Simulation summary

gas-phase electron-impact dissociative ionization In(SiH₃)₂ + e⁻ → SiH₃⁺ + In(SiH₃) + 2e⁻ by ωB97M-V//ωB97X-D3(BJ) (remark: not checked against measurements) → thermochemical threshold at 0 K 9.27 eV
the gas-phase dissociative ionization e⁻ + BiOF → BiO + F⁺ + 2 e⁻ by CCSD(T)//ωB97X-D3(BJ) (remark: not checked against measurements) → thermochemical threshold at 0 K 21.26 eV
gas-phase dissociative electron attachment e⁻ + Bi(OtBu)3 → Bi(OtBu)2 + OtBu⁻ by PBE0-D3(BJ)//ωB97X-D3(BJ) (remark: not checked against measurements) → thermochemical threshold at 0 K 1.04 eV
e + Ta(SH)₅ → SH + Ta(SH)₄+ + 2e (dissociative ionization, gas phase) by B2GP-PLYP-D3(BJ)//ωB97X-D3(BJ) (remark: not checked against measurements) → thermochemical threshold at 0 K 9.39 eV
gas-phase dissociative ionization e⁻ + ZnMe(NiPr2) → ZnMe⁺ + NiPr2 + 2 e⁻ by r2SCAN-D4//ωB97X-D3(BJ) (remark: not checked against measurements) → thermochemical threshold at 0 K 10.36 eV
ionizing electron collision that splits a free PbF molecule to give F + Pb⁺ + 2e by PBE0-D3(BJ)//ωB97X-D3(BJ) (remark: not checked against measurements) → thermochemical threshold at 0 K 11.06 eV
gas-phase dissociative ionization e⁻ + HfCl(OMe)2 → HfCl(OMe)⁺ + OCH3 + 2 e⁻ by B2GP-PLYP-D3(BJ)//ωB97X-D3(BJ) (remark: not checked against measurements) → thermochemical threshold at 0 K 11.91 eV
dissociative attachment process e + AsFBr₂ → F + AsBr₂⁻ in the gas phase by ωB97M-V//ωB97X-D3(BJ) (remark: not checked against measurements; a ground state's spin is unsure) → thermochemical threshold at 0 K 2.51 eV
gas-phase dissociative electron attachment e⁻ + GeCl4(NHMe2) → GeCl3(NHMe2)⁻ (as loosely held pieces) + Cl by ωB97M-V//ωB97X-D3(BJ) (remark: not checked against measurements) → thermochemical threshold at 0 K -0.10 eV
dipolar dissociation (DD) channel e⁻ + SiH(NSi₂H₆) → H⁻ + [Si(NSi₂H₆)]⁺ + e⁻ (gas phase) by r2SCAN-D4//ωB97X-D3(BJ) (remark: not checked against measurements) → thermochemical threshold at 0 K 8.87 eV
gas-phase ion-pair formation e⁻ + Hf(OMe)4(CO) → Hf(OMe)4⁻ + CO⁺ + e⁻ by PBE0-D3(BJ)//ωB97X-D3(BJ) (remark: not checked against measurements) → thermochemical threshold at 0 K 14.79 eV
the gas-phase dissociative electron attachment e⁻ + ZnH(OiPr) → Zn(OiPr)⁻ + H by ωB97M-V//ωB97X-D3(BJ) (remark: not checked against measurements) → thermochemical threshold at 0 K 1.74 eV
e + Rh(CO)₃ → CO + Rh(CO)₂+ + 2e (dissociative ionization, gas phase) by r2SCAN-D4//ωB97X-D3(BJ) (remark: not checked against measurements; a ground state's spin is unsure) → thermochemical threshold at 0 K 9.60 eV
the gas-phase dissociative ionization e⁻ + AlCl(OMe) → AlCl⁺ + OCH3 + 2 e⁻ by r2SCAN-D4//ωB97X-D3(BJ) (remark: not checked against measurements) → thermochemical threshold at 0 K 11.90 eV
e + Ni(CO)(PH₃) → CO + Ni(PH₃)+ + 2e (dissociative ionization, gas phase) by CCSD(T)//ωB97X-D3(BJ) (remark: not checked against measurements; a large triples correction) → thermochemical threshold at 0 K 8.78 eV
gas-phase dissociative ionization e⁻ + WCp(CO) → WCp + CO⁺ + 2 e⁻ by B2GP-PLYP-D3(BJ)//ωB97X-D3(BJ) (remark: not checked against measurements; a ground state's spin is unsure; a structure keeps a stray imaginary mode) → thermochemical threshold at 0 K 16.30 eV
loss of F⁻ from AlF₂I on gas-phase electron attachment to leave neutral AlFI by r2SCAN-D4//ωB97X-D3(BJ) (remark: not checked against measurements) → thermochemical threshold at 0 K 3.12 eV
the gas-phase ion-pair formation e⁻ + CH2FCN → CHFCN⁺ + H⁻ + e⁻, parent molecule: fluoroacetonitrile by CCSD(T)//ωB97X-D3(BJ) (remark: not checked against measurements) → thermochemical threshold at 0 K 13.05 eV
gas-phase dissociative ionization e⁻ + SnMeF2 → SnF2⁺ + CH3 + 2 e⁻ by ωB97M-V//ωB97X-D3(BJ) (remark: not checked against measurements) → thermochemical threshold at 0 K 11.81 eV
gas-phase dissociative electron attachment e⁻ + TeHPh → TeH⁻ + Ph by ωB97M-V//ωB97X-D3(BJ) (remark: not checked against measurements) → thermochemical threshold at 0 K 0.68 eV
loss of Br⁻ from IrBr(CO) on gas-phase electron attachment to leave neutral Ir(CO) by B2GP-PLYP-D3(BJ)//ωB97X-D3(BJ) (remark: not checked against measurements) → thermochemical threshold at 0 K -0.47 eV
the gas-phase dissociative ionization e⁻ + AlH2(OH2) → AlH(OH2)⁺ + H + 2 e⁻ by CCSD(T)//ωB97X-D3(BJ) (remark: not checked against measurements) → thermochemical threshold at 0 K 9.15 eV
the gas-phase dissociative electron attachment e⁻ + SiMe3(NCO) → SiMe2(NCO)⁻ + CH3 by CCSD(T)//ωB97X-D3(BJ) (remark: not checked against measurements) → thermochemical threshold at 0 K 2.39 eV
gas-phase dissociative electron attachment e⁻ + ZnMe(NEt2) → ZnMe + NEt2⁻ by B2GP-PLYP-D3(BJ)//ωB97X-D3(BJ) (remark: not checked against measurements) → thermochemical threshold at 0 K 2.42 eV